Calculations on tetragonal scandium titanium nitride (Sc4TiN5) in #139 with optB88-vdW (remark: doubtful: it includes the strain energy of another functional's geometry) yield an E_f of -2.2 eV/atom. With optB86b-vdW, we obtain for the (001) surface of tetragonal yttrium zirconium nitride (YZr2N3) in #139 (20.9 Å thick layer) an electronic DOS in a window of about ±0.2 eV centered on the Fermi energy of 0.242 states/eV per atom. Calculations on a neutral Ga vacancy (site 1 of 2) in InGa2P3 in C2 (36-atom cell, from the pure elements) with HSE06 (remark: doubtful: it includes the strain energy of another functional's geometry) yield an energy of formation of 5.6 eV. Calculations on orthorhombic zirconium nitride (Zr3N2) in #71 with r2SCAN yield an electronic DOS in a window of about ±0.2 eV centered on the Fermi energy of 0.399 states/eV per atom. With PBEsol, we obtain for rhombohedral rubidium scandium telluride (RbScTe2) in #166 an E_f of -1.2 eV/atom. Calculations on neutral S_Pd in cubic palladium bismuth sulfide (Pd3Bi2S2) in #199 (28-atom cell, μi = μi(pure element)) with r2SCAN yield an energy of formation of 1.9 eV. With rVV10, we obtain for the (0001) surface of rhombohedral platinum telluride (Pt3Te8) in #148 (10.8 Å thick layer) a work function φ of 4.8 eV. With HSE06, we obtain for orthorhombic gallium aluminum arsenide (Ga3AlAs4) in #42 a computed Eg of 1.6 eV. As measured, Ga0.75Al0.25As (alloy, F-43m) has a band gap of 1.81 eV (film, 300 K, direct, reflectivity).